First-principles data

HSE gives La$_\text{Ta}$ in anti-CdI2-type tantalum hemicarbide (1 out of 18) a density of states within about 0.4 eV of the Fermi energy of 0.295 states/eV per atom.
HSE predicts that a (110) slab of Sc$_2$ZnGa (Fm$\bar{3}$m, no. 225) (11.7 Å slab) (remark: doubtful: it includes the strain energy of another functional's geometry) has a surface energy γ of 1.42 J/m².